Calculated properties

r2SCAN+U run on CuNi(BO3)F [Pc] finished: ΔE_f = -1.81 eV per atom
r2SCAN+U run on LiFe5O8 [R3m] finished: ΔE_f = -1.76 eV per atom
GGA-PBE run on Dy5Ir6Sb6 [Im-3m] finished: ΔE_f = -0.68 eV per atom
r²SCAN run on SrLaTiMoO6 [I-4] finished: ΔE_f = -3.13 eV per atom
r2SCAN+D4 run on BPH3F5 [Cm] finished: ΔE_f = -1.92 eV per atom
r2SCAN+rVV10 run on Sc2Te3 [Fddd] finished: ΔE_f = -1.44 eV per atom
r2SCAN+rVV10 run on BaFe2O4 [C2] finished: ΔE_f = -2.18 eV per atom
r2SCAN+rVV10 run on Ta2NbS6 [P63/mcm] finished: ΔE_f = -1.22 eV per atom